Simulation summary

| Compound | Symmetry | Theory | Magnetic moment [μB per atom] |
|---|---|---|---|
| NiAs-type TiSe | P63/mmc | r²SCAN | 0.00 |
| orthorhombic TiGeSi | Fdd2 | r²SCAN | 0.00 |
| Na4B2O5 | C2/c | r²SCAN | 0.00 |
| triclinic U3O8(OH)2 | P-1 | r²SCAN | 0.00 |
| Co2WAl | Fm-3m | r²SCAN | 0.74 |
| rhombohedral NiRhF6 (nickel rhodium fluoride) | R-3 | r2SCAN+U | 0.38 |
| rhombohedral BaNb2O3(AsO4)2 | R-3m | r²SCAN | 0.00 |
| tetragonal Ag2MgSiTe4 | I-4 | r2SCAN+rVV10 | 0.00 |
| tetragonal Mn3FeAl4 intermetallic | P4/mmm | r²SCAN | 0.07 |
| monoclinic La2CuFeO6 (lanthanum copper iron oxide) | P21/c | r²SCAN | 0.30 |
| MgAs2 | I4122 | r2SCAN+rVV10 | 0.00 |
| monoclinic Ca2Cu7Al3 intermetallic | P2/m | r²SCAN | 0.00 |
| rhombohedral Ti3TaC2 (titanium tantalum carbide) | R-3m | r²SCAN | 0.00 |
| chalcopyrite MgSnAs2 | I-42d | HSEsol | 0.00 |
| Zr6Co7Al16 | Fm-3m | r²SCAN | 0.25 |
| hexagonal Zr3TlC2 (zirconium thallium carbide) | P63/mmc | r²SCAN | 0.00 |